Simulation summary

Compound, Space group, Functional, Average distance from the Ta site to its 4 nearest neighbors [angstrom]
TaAg3S2Te2, "C2, no. 5", DFT (PBEsol), 2.456